Simulation summary

layered hexagonal (held flat) GaN with Ca on 16.7% of the cation sites and Si on 16.7% of the cation sites (clamped to the wurtzite phase's (0001) plane at -2% biaxial strain, one quasi-random Ga32Ca8Si8N48 cell) was studied in HSE06 on r²SCAN+rVV10 geometries (remark: not checked against measurements), where its film energy relative to the wurtzite-type film equals 522.2 meV per formula unit.